NiPS (P21/c), (001) surface, 10.9 Å thin film | MACE-MPA-0 (machine-learned potential) | surface energy 0.45 J/m2